First-principles data

Formula & Case & Theory & Remark & Result \\
\hline
a Si dangling bond (backed by two Si and one O) near the interface of Al2O3 on Si(001) & 0.6 Å into the Si from interface 2, the lower (001) face of Si against Al2O3, total charge +1, reaction: Si-H + H in a bond of the channel → bare Si + H2 & hybrid DFT (HSE06) & one path at one site in one model; this method missed its lab check & Ea,fwd 1.00 eV; barrier height for the reverse reaction 0.86 eV; energy change of the reaction (products minus reactants) 0.14 eV \\
an As dangling bond (backed by one Al, one Ga and one In) near the interface of Al2O3 on As-terminated In0.5Ga0.5As(001) & 1.1 Å into the In0.5Ga0.5As from interface 1, the upper As-terminated (001) face of In0.5Ga0.5As against Al2O3, total charge 0, reaction: As-H → bare As + H in a nearby bond & HISS & one path at one site in one model; the bonds that change differ from those named; not checked against measurements & Ea,fwd 1.50 eV; barrier height for the reverse reaction 0.61 eV; energy change of the reaction (products minus reactants) 0.89 eV \\
intact Si–O bond close to the interface between amorphous SiO2 and the amorphous InGaZnO4 beneath it (model 2) & 0.8 Å into the amorphous SiO2 from interface 2, total charge 0, reaction: Si-O + H2O → Si-OH + H-O & DFT (r2SCAN) & one path at one site in one model; an end point may not be fully relaxed; more than one step, with one saddle converged; not checked against measurements & Ea,fwd 1.09 eV \\
regular Si-Si bond near the nitrided SiO2/Si(001) interface & 1.2 Å into the Si from interface 1, total charge 0, reaction: Si-Si + H2 → Si-H + H-Si & r2SCAN+rVV10 & one path at one site in one model; not checked against measurements & Ea,fwd 2.16 eV; barrier height for the reverse reaction 1.16 eV; energy change of the reaction (products minus reactants) 1.00 eV \\
silicon dangling bond with two N neighbors and one O neighbor, near the interface between Si(001) and Si4O5N2 & 1.9 Å into the amorphous Si4O5N2 from interface 1, total charge 0, reaction: Si-H + H′2 → Si-H′ + HH′ & r2SCAN+rVV10 & one path at one site in one model; not checked against measurements & Ea,fwd 2.73 eV; barrier height for the reverse reaction 2.73 eV; energy change of the reaction (products minus reactants) 0.00 eV \\
regular O site near the interface between amorphous InGaZnO4 and amorphous Al2O3 on top of it & 2.4 Å into the amorphous InGaZnO4 from interface 1, total charge +1, reaction: O-H → H on another O, sought towards the channel's middle & HISS & one path at one site in one model; may include a change elsewhere in the stack; not checked against measurements & Ea,fwd 0.26 eV \\
gallium dangling bond back-bonded to three nitrogen atoms near the interface of HfO2 with the (0001) surface of GaN & 0.7 Å into the GaN from interface 1, the Ga face, (0001), of GaN against HfO2, total charge 0, reaction: Ga• + H2 → Ga-H + H & hybrid DFT (HSE06) & one path at one site in one model; the released atom ends up bonded, not free; a doubtful saddle; no saddle lies above both ends; not checked against measurements & Ea,fwd 0.87 eV \\
missing O atom near the interface of amorphous Al2O3 with amorphous InGa3Zn2O8 & 1.7 Å into the amorphous InGa3Zn2O8 from interface 2, total charge 0, reaction: the O vacancy + H2 → 2 H on its cations & r2SCAN+rVV10 & one path at one site in one model; more than one step, with one saddle converged; not checked against measurements & Ea,fwd 1.08 eV; barrier height for the reverse reaction 1.20 eV \\
regular Si-N bond near the interface of Si3N4 on the polar faces of GaN & 1.1 Å into the amorphous Si3N4 from interface 2, the N face, (000-1), of GaN against Si3N4, total charge 0, reaction: Si-N + HF → Si-F + H-N & r2SCAN+rVV10 & one path at one site in one model; the bonds that change differ from those named; may include a change elsewhere in the stack; not checked against measurements & Ea,fwd 2.93 eV; barrier height for the reverse reaction 3.20 eV; energy change of the reaction (products minus reactants) -0.27 eV \\
an O vacancy near the interface of amorphous HfO2 on monolayer WSe2 & 2.0 Å into the amorphous HfO2 from interface 1, total charge 0, reaction: the O vacancy + H2 → 2 H on its cations & r2SCAN+rVV10 & one path at one site in one model; the start was held apart, and is no minimum; the H2 is bound to the site; a doubtful saddle; no saddle lies above both ends; not checked against measurements & Ea,fwd 0.00 eV \\
Ge dangling-bond centre with two Ge and one Si neighbours near the interface of SiO2 and relaxed Si0.25Ge0.75(001) & 0.5 Å into the Si0.25Ge0.75 from interface 2, total charge 0, reaction: Ge• + H2 → Ge-H + H & LC-ωPBE & one path at one site in one model; the released atom ends up bonded, not free; more than one step, with one saddle converged; the same calculation in HSE06 missed its lab check & Ea,fwd 1.30 eV \\
dangling bond on an N atom bonded to two Si and one Ga, near Si3N4/polar-Al0.25Ga0.75N interfaces & 1.1 Å into the amorphous Si3N4 from interface 1, the metal face, (0001), of Al0.25Ga0.75N against Si3N4, total charge 0, reaction: N-H + H′2 → N-H′ + HH′ & r2SCAN+rVV10 & one path at one site in one model; an end point may not be fully relaxed; more than one step, with one saddle converged; the path dips below its start; not checked against measurements & Ea,fwd 1.61 eV \\